Computed values

| formula | space group | functional | result |
|---|---|---|---|
| barium zinc indium germanide (Ba<sub>2</sub>Zn<sub>3</sub>InGe<sub>4</sub>) | P-4m2 | r²SCAN | average Ba Bader charge 1.25 e; average Zn Bader charge 0.09 e; average In Bader charge 0.25 e; average Ge Bader charge -0.76 e |
| Mo<sub>2</sub>O<sub>13</sub>P<sub>3</sub> | P-1 | r2SCAN+U | average Mo Bader charge 2.85 e; average P Bader charge 3.90 e; average O Bader charge -1.34 e |
| Ru-Rh compound Ru<sub>3</sub>Rh | P6<sub>3</sub>/mmc | r²SCAN | average Ru Bader charge 0.07 e; average Rh Bader charge -0.22 e |
| C<sub>16</sub>H<sub>12</sub>N<sub>3</sub>O<sub>4</sub>Re | P-1 | r2SCAN+rVV10 | average N Bader charge -1.33 e; average H Bader charge 0.09 e; average Re Bader charge 1.59 e; average C Bader charge 0.39 e; average O Bader charge -1.23 e |